Within PET-OMat-S (machine-learned potential), Co2BiSbO6 (space group R-3) is found to have an incompressibility of 124 GPa. Y3ZrO (space group #221) was studied in SevenNet-l3i5 (machine-learned potential), where its incompressibility equals 88 GPa. Within PET-MAD-S 1.6 (machine-learned potential), BeZn5S4Te2 (space group #156) is found to have an incompressibility of 65 GPa. Within HSE, Zr3PtNiCuAl3 (space group P-6) is found to have an incompressibility of 146 GPa. Within PET-OMat-S (machine-learned potential), Ti3Rh6Fe2Ir (space group #12) is found to have an incompressibility of 163 GPa. Within MACE-MPA-0 (machine-learned potential), Nb2TiGeC4 (space group P3m1) is found to have an incompressibility of 154 GPa. Ni8CuAg (space group #83) was studied in MACE-MPA-0 (machine-learned potential), where its incompressibility equals 174 GPa. Within EAM (force field), Ta5Pd (space group #123) is found to have an incompressibility of 189 GPa. Within MACE-MPA-0 (machine-learned potential), YNbSe4 (space group #15) is found to have an incompressibility of 48 GPa. Within GGA-PBEsol, HfMoCo2Si4 (space group #47) is found to have an incompressibility of 187 GPa. ZrGa6 (space group Fm-3m) was studied in DFT-LDA, where its incompressibility equals 84 GPa. Within PET-OMat-S (machine-learned potential), GaAl3N4 (space group #160) is found to have an incompressibility of 185 GPa. Within PET-OMat-S (machine-learned potential), EuFe5 (space group P6/mmm) is found to have an incompressibility of 93 GPa. Within vdW-DF3-opt1, MgNiN (space group #123) is found to have an incompressibility of 140 GPa. Within r²SCAN, Ir2RhCo4Ni (space group #123) (remark: doubtful) is found to have an incompressibility of 231 GPa. Ta2HfGe3C6 (space group #156) was studied in r²SCAN, where its incompressibility equals 180 GPa. Sc3PtMn2 (space group P4/mmm) was studied in GGA-PBEsol, where its incompressibility equals 93 GPa. CaAuCd3 (space group #107) was studied in PET-OMat-S (machine-learned potential), where its incompressibility equals 46 GPa. Within PET-OMat-S (machine-learned potential), ZrFe5B2 (space group #71) is found to have an incompressibility of 169 GPa. Within GGA-PBEsol, Nb3W2 (space group #12) (using the V3W2 cell parameters) is found to have an incompressibility of 442 GPa. Sr6CSeCl6 (space group P4/mmm) was studied in r²SCAN, where its incompressibility equals 36 GPa. Within r²SCAN, Sc4CuAuAg6 (space group #107) is found to have an incompressibility of 104 GPa. VRuCoPt (space group #47) was studied in GGA-PBEsol, where its incompressibility equals 293 GPa. Within SevenNet-l3i5 (machine-learned potential), ReFeAl (space group #107) (remark: doubtful: it relaxed to a cell whose proportions differ from the given one's by over 8%) is found to have an incompressibility of 145 GPa.